Compound & Symmetry & Case & Theory & Result \\
\hline
Ta2WV3C6 & C2/m & neutral Ta vacancy, 24-atom cell & mBEEF & D(E) averaged from about 0.4 eV below to about 0.4 eV above EF 0.397 states/eV per atom \\
Hf4ZrCN4 & I4mm & neutral C vacancy, 50-atom cell, from the pure elements & r2SCAN & E_form 2.18 eV \\
CuAlSeTe & I212121 & Bi substituting for Se, 1 in 8 & PBEsol & ΔE_sub 2.21 eV \\
cubic Ir1 Mg1 Ni1 Sc1 & F-43m & Au_Ir, 1 in 8 & N12 & D(E) averaged from about 0.4 eV below to about 0.4 eV above EF 0.483 states/eV per atom \\